Within r2SCAN, Cu$_2$CdSnTe$_4$ (P1, no. 1) is found to have a D(E) averaged from about 0.4 eV below to about 0.4 eV above E$_F$ of 0.301 states/eV per atom and an energy per atom referenced to the I$\bar{4}$2m atomic arrangement of 54.71 meV per atom.
CaSn$_2$S$_3$ (P$\bar{3}$m1, no. 164) (under an applied pressure of 3 GPa) was studied in r2SCAN, where its volume equals 23.4 Å³/atom.